Q: What does PBEsol ΔSCF on r2SCAN+rVV10 geometries give for a C atom (bonded to 2 C and N; one of 2 alike) of intact adsorbed benzotriazole on bare C54-TiSi2(001) (coverage 0.64 per nm²) (remark: its lab check passed, but had no case like this; the thin slab distorts; the surface is metastable, as it has a lower form)?
A: The C 1s core-level binding energy (CLBE, Fermi-level reference, aligned to one measured peak) is 285.76 eV.

Q: What does PBEsol on rescaled r2SCAN geometries give for a suspended (100)-oriented film, 0.64 nm in thickness, of TiN (space group Fm-3m) (3 monolayers) (remark: this method missed its lab check on elements' work functions)?
A: The WF is 2.95 eV.

Q: What does rev-vdW-DF2//r2SCAN+rVV10 give for the reaction 1/2 Cl2(g) → Cl(surface) on initially bare Cu(111), after adsorbing 4.6 Cl per nm² (0.66 nm² cell) (remark: r2SCAN+rVV10 missed its lab check)?
A: The mean ΔE_rxn from zero up to this coverage is -1.95 eV and the incremental reaction energy, averaged from 1.5 per nm² up to this coverage is -1.97 eV.

Q: What does r2SCAN+rVV10 give for the reaction Cl* → Cl(g) (desorption of a radical) at a surface Si atom on otherwise H-covered 4H-SiC(0001) (H on an adjacent Si, 0.98 nm² surface cell) (remark: not checked against measurements)?
A: The desorption energy is 4.87 eV.

Task: estimate the rev-vdW-DF2 result for SiCl adsorbed on Ni/Si-terminated NiSi(010) (axes b < a < c) (remark: this method missed its lab check).
Answer: E_form (ref. SiH4(g), HCl(g), H2(g)) -1.85 eV

Task: estimate the r2SCAN+rVV10 result for the reaction RuO4 → RuO4* (between the inhibitors) at a full inhibitor layer of hexafluoroacetylacetone (enol) (bound by Hhfac → C5HO2F6* + ½ H2; 2.5 per nm²) on bare Ru(0001) (1.57 nm² cell) (remark: not checked against measurements; the top may be a constrained point on the way into the layer).
Answer: TS energy relative to separated reactants 0.19 eV and energy barrier with respect to the adsorbed state 0.58 eV

Task: estimate the HSE06 on r2SCAN geometries result for InP (space group F-43m) (shear plane (111), shear direction [11-2], isotropic tension held at 2 GPa, remaining stresses relaxed, with the hydrostatically expanded crystal as the stress and strain reference) (remark: on a coarse k-mesh that may miss the band edges).
Answer: Eg at σ_max(r2SCAN) 0.00 eV

Q: What does DD-PBE0 + transition-state theory with r2SCAN prefactors give for missing oxygen atom in amorphous Ga-Zn oxide with an Ga-to-Zn atomic ratio of 1:1 (S8 (162-atom structural model)) (remark: a learned potential made the glass; not checked against measurements)?
A: The log10 of the defect diffusivity in cm²/s, charge +2, 100 °C is -31.2, the log10 of the defect diffusivity in cm²/s, charge +2, 200 °C is -24.5, the log10 of the defect diffusivity in cm²/s, charge +2, 300 °C is -20.2 and the log10 of the defect diffusivity in cm²/s, charge +2, 400 °C is -17.2.